First-principles data

We ran LAK on VMn3N (Pm-3m) (remark: doubtful) and found that its mean density of states in a window of roughly ±0.2 eV centred on EF is 0.500 states/eV per atom.